[HSE06 on r²SCAN+rVV10 geometries] polar orthorhombic (Pca21) HfO2 with Sc on 18.8% of the cation sites and compensating vacancies on 4.69% of the O sites, stress-free, one quasi-random Hf26Sc6O61 cell (remark: not checked against measurements; the polar phase is strongly distorted; a more distorted form of the stress-free polar phase is lower): theoretical VBM–CBM gap (counting any defect levels) = 5.47 eV